gaseous BH2Me, name: methylborane by binary-encounter-Bethe (BEB) theory on Hartree-Fock orbitals with an ωB97M-V threshold (remark: not checked against measurements) -> total electron-impact ionization cross section at 100 eV 5.47 Å², total electron-impact ionization cross section at 200 eV 4.24 Å², total electron-impact ionization cross section at 500 eV 2.44 Å², total electron-impact ionization cross section at 1000 eV 1.47 Å²
amorphous SiO2 with 4.1 OH groups/nm², surface O atom (bonded to Si, and to Ga of the adsorbate; 1.2 Å below the adsorbate-free surface's top heavy atom; one of 2 alike) beside the adsorbed product of the step O-H* + O-GaMe2* → (O)2GaMe* + CH4 (earlier: GaMe3 binds at O-H and loses Me as CH4), coverage 0.69 per nm² by PBEsol ΔSCF on r2SCAN+rVV10 geometries (remark: its lab check passed, but had no case like this; one small patch, and a learned potential made the glass; the surface is metastable, as it has a lower form; the product may have lower forms) -> core-level O 1s binding energy (from the vacuum level of the adsorbate-free surface, calibrated to one measured line) 537.09 eV, core-level O 1s binding-energy shift (relative to the substrate's own line) -1.07 eV
TaF5(ads) on bare cubic-phase TaN(100), distorted, coverage 0.65 per nm², intact by vdW-DF2 (remark: the same calculation in r2SCAN+rVV10 missed its lab check; the clean slab has a lower form in this method; distant slab atoms move, so it may depend on the cell's size; the thin slab distorts; counts from the monomer, though the vapour can be largely dimers; the surface is metastable, as it has a lower form) -> adsorption energy (negative if bound) -2.91 eV
a 5-layer stack of MoS2 in AbA BcB CaC AbA BaB stacking, sites lettered from the bottom, anions in capitals by optB86b-vdW (remark: not checked against measurements) -> lattice constant (fixed at the lone layer's) 3.161 Å, interlayer binding energy (per interface) 25.26 meV/Å², electrostatic potential step (vacuum above minus below) -178.9 mV, out-of-plane 2D polarization (positive upward) -1.584 pC/m
breaking of the Ge-O bond in a cluster model of SiGe oxide, Ge(OH)2F-OSiH3, on reaction with HCl in the aqueous phase, 3 further explicit waters, etchant at 1 mol/L, its parts already together, associative path by LC-ωPBE-D3(BJ)/SMD//B3LYP-D4 (remark: this method missed its lab check) -> Gibbs energy of the reactant complex relative to the separated reactants (25 °C) 21.1 kJ/mol, Gibbs energy of the first transition state relative to the separated reactants (Ge-Cl forms, 25 °C) 24.6 kJ/mol, Gibbs energy of the first intermediate relative to the separated reactants (adduct, 25 °C) 8.8 kJ/mol, Gibbs energy of the second intermediate relative to the separated reactants (adduct, 25 °C) 20.1 kJ/mol, Gibbs energy of the third transition state relative to the separated reactants (Ge-O breaks, 25 °C) 32.9 kJ/mol, Gibbs energy of the product complex relative to the separated reactants (25 °C) 20.6 kJ/mol
amorphous 1:1:2 indium-gallium-zinc oxide, O atom (bonded to 2 In, 1 Ga and 1 Zn; 2.70 Å from the defect) at an O vacancy (charge 0; the missing O was bonded to 2 In and 1 Ga; nearest metals In at 2.0 Å, In at 2.4 Å, Ga at 2.6 Å, Zn at 3.1 Å and In at 3.8 Å) by LAK on r2SCAN geometries (remark: such values missed their lab check; a learned potential made the glass) -> quadrupole coupling C_Q of ¹⁷O 2.20 MHz
4H-SiC (P63mc), W_{i} defect, 4H polytype, neutral, 1e20 defects/cm³, averaged over directions by HSE06 (partly with r2SCAN force constants) + T-matrix and Boltzmann transport (remark: the same calculation in r2SCAN missed its lab check; from a small supercell, whose images affect the defect strongly) -> lattice thermal conductivity at 300 K (with only the defect's force-constant change, as if it had no mass) 237 W/(m K)
Ga_Sn defect in a free-standing 1T-SnSe2 monolayer by r2SCAN+rVV10 (remark: such values missed their lab check) -> transition level above valence band (+2/+1) -0.13 eV, transition level below conduction band (+2/+1) 1.24 eV, transition level relative to the vacuum level (+2/+1) -6.47 eV, transition level above valence band (+1/-1) 0.45 eV, transition level below conduction band (+1/-1) 0.65 eV, transition level relative to the vacuum level (+1/-1) -5.88 eV
Ti(C2H5)F3* → TiF3* + C2H5* on Al-terminated Al3Ti(110) by r2SCAN+rVV10//rev-vdW-DF2 (remark: the same calculation in rev-vdW-DF2 missed its lab check) -> activation barrier from the adsorbed reactant 0.96 eV
Hf1 O4 Zr1 (Pc), Al_{Zr} defect, polar orthorhombic phase, Hf and Zr in alternate (001) planes, charge 0, spin 1/2, about C1 symmetry, nucleus: Zr with 7 O at 2.03 to 2.31 Å, 4.79 Å from the atom with the most spin by r2SCAN on HSE06 geometries (remark: a lower, rearranged state exists) -> quadrupole coupling eQVzz/h of ⁹¹Zr 23.2 MHz, net spin on the atom (in its Voronoi cell) 0.000 electrons
Al3 Ni2 (P-3m1), fluorine displaced off-center from the aluminum lattice site, the 1a Al site by RPBE (remark: not checked against measurements) -> formation energy relative to that of F's most stable site (extreme Ni-rich limit, where a native defect costs no energy) 2.32 eV, formation energy relative to that of F's most stable site (extreme Al-rich limit, where a native defect costs no energy) 3.81 eV, formation energy relative to that of F's most stable site (chemical potentials midway between their two extremes) 3.06 eV
Si (Fd-3m), (311) cleavage, cut between atomic planes 0.41 Å apart by DFT-r2SCAN -> traction (at a rigid opening of 0.15 Å) 12.5 GPa, traction (at a rigid opening of 0.3 Å) 20.6 GPa, traction (at a rigid opening of 0.45 Å) 25.6 GPa, traction (at a rigid opening of 0.6 Å) 28.3 GPa, traction (at a rigid opening of 0.8 Å) 29.3 GPa, traction (at a rigid opening of 1.05 Å) 27.8 GPa
interstitial H in amorphous InGaZnO4, mean over sites, Fermi level at the conduction band minimum, against ½H2 by HSE06 (relaxed in HSE06) (remark: a learned potential made the glass; not checked against measurements; some of its traps are shallow in r2SCAN, and may ionise in a larger cell) -> formation energy (charge -1) 0.66 eV
amorphous Al2O3 with 7.2 OH/nm², reaction O-H* + SiH2Cl2 → O-SiH2Cl* + HCl, 1.11 nm² cell, gas at 10 Pa by transition-state theory on r2SCAN+rVV10 (remark: this method missed its lab check on sticking probabilities; includes a surface proton's move; one patch of a glass that a learned potential made; other bonds change too; the saddle covers only part of the step; the slab has a lower form) -> log10 of the net rate per site in s⁻¹, ignoring competing reactions (150 °C) 4.4, log10 of the net rate per site in s⁻¹, ignoring competing reactions (250 °C) 4.4, log10 of the net rate per site in s⁻¹, ignoring competing reactions (350 °C) 4.3, log10 of the net rate per site in s⁻¹, ignoring competing reactions (450 °C) 4.2
MgO (Fm-3m), Ti migration by the vacancy mechanism, path: the lowest for long-range travel, on Mg's site, paired with a vacancy of Mg, charge 0 by DFT-PBEsol (remark: not checked against measurements) -> lowest principal value of the saddle's elastic dipole less the ground state's orientation average (positive if it expands the crystal) 2.1 eV, middle principal value of the saddle's elastic dipole less the ground state's orientation average (positive if it expands the crystal) 5.8 eV, highest principal value of the saddle's elastic dipole less the ground state's orientation average (positive if it expands the crystal) 17.3 eV
pristine Mo(110), O atom (in C6H5CoO; bonded to C, and to 2 Mo of the surface) of the adsorbed product of the step CoCp(CO)2 → Co(C5H5)(CO)* + CO*, coverage 0.89 per nm² by r2SCAN ΔSCF on r2SCAN+rVV10 geometries (remark: not checked against measurements; the product may have lower forms) -> core-level O 1s binding-energy shift (relative to O bonded to C in gaseous CoCp(CO)2, after adding the adsorbate-free surface's work function) -3.23 eV, initial-state part of the O 1s shift (relative to O bonded to C in gaseous CoCp(CO)2, after adding the adsorbate-free surface's work function) 0.05 eV, final-state (screening) part of the O 1s shift (relative to O bonded to C in gaseous CoCp(CO)2, after adding the adsorbate-free surface's work function) -3.28 eV
gaseous SrMe2, name: dimethylstrontium by ωB97M-V without VV10//ωB97X-D3(BJ) -> dipole moment 6.32 D
gas-phase silylation reaction TiBr4 + SiH2Cl2 → Ti(SiHCl2)Br3 + HBr by transition-state theory with Eckart tunneling on PW6B95-D3(BJ)//ωB97X-D3(BJ) (remark: not checked against measurements) -> log10 of the rate constant in cm³ molecule⁻¹ s⁻¹ (100 °C, high-pressure limit) -39.5, log10 of the rate constant in cm³ molecule⁻¹ s⁻¹ (200 °C, high-pressure limit) -34.1, log10 of the rate constant in cm³ molecule⁻¹ s⁻¹ (300 °C, high-pressure limit) -30.5, log10 of the rate constant in cm³ molecule⁻¹ s⁻¹ (400 °C, high-pressure limit) -28.0
NMe3 adsorbed on amorphous Si2N2O with 1.7 NH2, 3.4 OH and 3.4 NH per nm², coverage 0.85 per nm², intact by ωB97M-V//r2SCAN+rVV10 (remark: not checked against measurements; one small patch, and a learned potential made the glass; the surface is metastable, as it has a lower form) -> adsorption energy (negative if bound) -0.57 eV
amorphous HfO2 with 6.7 OH per nm², reaction O-H* + Hf(NMe2)4 → O-Hf(NMe2)3* + HNMe2 (Hf(NMe2)4 = tetrakis(dimethylamido)hafnium) at a full inhibitor layer of trimethoxy(propyl)silane (bound by Si(nPr)(OMe)3 + H* → SiC5H13O2* + CH4O; 2.5 per nm²), 1.19 nm² cell, gas at 10 Pa by transition-state theory on r2SCAN+rVV10 (remark: not checked against measurements; an unconfirmed saddle; one patch of a glass that a learned potential made; with estimated vibrations) -> Arrhenius activation energy of the reaction from the adsorbed state (250 °C) 2.43 eV, log10 of the prefactor of the reaction from the adsorbed state in s⁻¹ (250 °C) 9.9, log10 of the rate constant of the reaction from the adsorbed state in s⁻¹ (250 °C) -13.5, log10 of the reverse rate constant in s⁻¹ (250 °C) 4.9, log10 of the reaction probability per collision (250 °C) -27.0
transition state of the gas-phase abstraction CuI + SiH3 → Cu + SiH3I, doublet path by ωB97X-D3(BJ) -> magnitude of the imaginary frequency 216 cm-1, Cu-Si distance (additional bond between the two reactants) 2.44 Å, Cu-Si Mayer bond order (additional bond between the two reactants) 0.59, total Hirshfeld charge on the first reactant's atoms 0.04 e, net spin population on the first reactant's atoms 0.77
bare Cu(111) surface, reaction RuCp2 → C10H9Ru* + H* (by C-H scission; RuCp2 = bis(cyclopentadienyl)ruthenium) at a full inhibitor layer of 3-hexyne (bound by hexyne → C6H9* + ½ H2; 2.7 per nm²), less one molecule per cell,, 1.48 nm² cell, gas at 10 Pa by transition-state theory on r2SCAN+rVV10 (remark: not checked against measurements; an unconfirmed saddle; the inhibitors move aside, over an unknown barrier; with estimated vibrations) -> Arrhenius activation energy of the reaction from the adsorbed state (250 °C) 1.17 eV, log10 of the prefactor of the reaction from the adsorbed state in s⁻¹ (250 °C) 12.7, log10 of the rate constant of the reaction from the adsorbed state in s⁻¹ (250 °C) 1.4, log10 of the reverse rate constant in s⁻¹ (250 °C) 3.9, log10 of the reaction probability per collision (250 °C) -7.3
amorphous In-Ga oxide (In:Ga = 3:1), Ga atom (bonded to 5 O at 1.87 to 2.12 Å), defect-free, quenched sample 1 by r2SCAN with semicore states (remark: such values missed their lab check; a learned potential made the glass) -> quadrupole coupling C_Q of ⁷¹Ga -15.5 MHz
clean AlN(10-10) surface with an adsorbed In_3 cluster, lowest form found, unreacted with the surface by r2SCAN+rVV10 (remark: this method missed its lab check) -> binding energy per atom against isolated adatoms (positive if bound) 0.27 eV, energy to detach one atom as an isolated adatom 0.65 eV, binding energy per atom against free atoms (positive if bound) 2.47 eV
Si0.5Ge0.5(100), with OH on each dimer's Si and H on its Ge, on alternate sides of the row, recoil ejection of OH from the surface, kick along the outward normal to the group OH as a whole, which has 1 O-Si bond to the surface and whose O lies 0.57 Å below the highest atom, 1.22 nm² cell at 0 K by RPBE on r2SCAN geometries (remark: not checked against measurements) -> frozen-atom removal energy (to take neutral OH far away with every atom frozen) 4.44 eV
amorphous 1:1:4 indium-gallium-zinc oxide, In atom (bonded to 6 O; 3.98 Å from the defect) at interstitial H (charge +1; as a hydroxyl; nearest metals Zn at 2.3 Å, Ga at 2.5 Å, Zn at 2.5 Å, In at 2.6 Å and Zn at 2.9 Å) by LAK on r2SCAN geometries (remark: such values missed their lab check, which had only other elements; a learned potential made the glass; includes a lasting rearrangement of the glass) -> quadrupole coupling C_Q of ¹¹⁵In -338 MHz
isolated slab with 6 metal-atom layers built from bulk ferroelectric Pca21 HfO2 in the (001) orientation, polar axis c, 1×2 cell, with 2 × (OH⁻ added on the positive face and H⁺ added on the negative face), doped with 1 Y for Hf and 1 interstitial H per 52 Å² cell, dopants in the middle layers by r2SCAN on r2SCAN+rVV10 geometries (remark: not checked against measurements; includes a lasting rearrangement of the host) -> solution energy (taking up bixbyite Y2O3 and H2O and giving off monoclinic HfO2) -0.003 eV per Y
gas-phase dissociative electron attachment e⁻ + MoCp(OH) → Mo(OH)⁻ + Cp by r2SCAN-D4//ωB97X-D3(BJ) (remark: not checked against measurements) -> thermochemical threshold energy at 0 K 3.29 eV
amorphous In-Ga mixed oxide with a molar In-to-Ga ratio of 1:5, O atom (bonded to 1 In and 2 Ga at 1.92 to 2.08 Å), defect-free, quenched sample 2 by DFT-r2SCAN (remark: such values missed their lab check; a learned potential made the glass) -> quadrupole coupling C_Q of ¹⁷O 6.02 MHz, field-gradient asymmetry η 0.40
alpha-Ga2O3, As_{O} defect, charge -1, no free-carrier scattering, averaged over directions by PBEsol (partly with r2SCAN force constants) + T-matrix and Boltzmann transport (remark: the same calculation in r2SCAN missed its lab check on dopants that give free carriers; the defect's scattering is probably a little low) -> threshold defect concentration (lowering the lattice thermal conductivity at 300 K by 10%) 1.9e+19 cm⁻³, threshold defect concentration (lowering the lattice thermal conductivity at 300 K by 50%) 3.5e+20 cm⁻³
HfCl4 adsorbed on hydroxylated monoclinic ZrO2(-111), with 2.3 terminal OH, 2.3 bridging OH and 2.3 H2O per nm², coverage 0.75 per nm², intact by HSE06-D3//r2SCAN+rVV10 (remark: not checked against measurements; a bond of the surface opens) -> adsorption energy (negative if bound) -3.09 eV
Rh(111) with 6.0 Cl/nm² on the terrace, etch step *RhCl + *Cl → RhCl2(g) (the Rh is an adatom, and takes Cl from the terrace), 0.99 nm² cell by RPBE//r2SCAN+rVV10 (remark: not checked against measurements; another form of the site takes a further ligand with no barrier; its electronic state is in doubt; other bonds change too; r2SCAN+rVV10's magnetism here may be an artefact) -> activation barrier (from the start of the path) 0.58 eV, reverse barrier (from the adsorbed products) 0.05 eV